First-principles data

Crystal; System; Functional; Remark; Harmonic normal-mode frequency [cm^-1]
hydroxylated α-cristobalite SiO2(101) (single silanols, 4.9 OH/nm²); "band of the symmetric C-H stretch of CH2 bonded to C and N (mixed with the symmetric C-H stretch of CH3 bonded to C; one mode per cell) at the reacting site after the step O-H* + SiMe3(NEt2) → O-SiMe2(NEt2)* + CH4, 1.6 nm² per periodic cell"; rev-vdW-DF2; "such values missed their lab check in r2SCAN+rVV10; the product may have lower forms"; 2951